DFT results

A Zn atom (bonded to 4 O; 2.78 Å from the defect) at interstitial H (charge -1; as a hydroxyl; nearest metals In at 2.6 Å, Zn at 2.6 Å, Ga at 2.7 Å, In at 2.7 Å and In at 2.7 Å) in amorphous InGaZnO4 was studied in r²SCAN (remark: such values missed their lab check; a learned potential made the glass; metals trap two of the electrons, and in HSE06 such forms are almost never as stable as charge +1), where its ⁶⁷Zn C_Q equals 21.3 MHz and its EFG asymmetry parameter η equals 0.56.
A Zn atom (with a share of the trapped electrons; neighbours O at 1.98, 2.00 and 2.13 Å; nearest metal Zn at 2.56 Å; 1.74 Å from the defect) at an O vacancy (charge 0; the missing O was bonded to 4 Zn; nearest metals Zn at 1.7 Å, Zn at 1.9 Å, Zn at 2.1 Å, Zn at 2.8 Å and Zn at 2.9 Å) in non-crystalline In-Zn oxide of metal composition In:Zn = 1:5 was studied in LAK on r2SCAN geometries (remark: such values missed their lab check; a learned potential made the glass; it may ionize in a larger cell), where its ⁶⁷Zn C_Q equals 10.9 MHz and its EFG asymmetry parameter η equals 0.13.